DFT results

cubic MgInF$_{6}$ (Fm$\bar{3}$m, No. 225) was studied in HSE06 hybrid DFT, where its lowest ω$_{opt}$(Γ) (< 0 if imaginary) equals 45.56 1/cm.

C15 TaCr$_{2}$ (ε_[111] = -1%, uniaxial) was studied in HSE06 hybrid DFT, where its lowest ω$_{opt}$(Γ) (< 0 if imaginary) equals 155.7 1/cm.

orthorhombic HfScSi (Ima2, No. 46) was studied in DFT (PBEsol), where its lowest ω$_{opt}$(Γ) (< 0 if imaginary) equals 96.15 1/cm.

AgSbF6 (R-3) (at 6 GPa) was studied in PET-MAD-S 1.6 (machine-learned potential), where its lowest ω$_{opt}$(Γ) (< 0 if imaginary) equals 74.20 1/cm.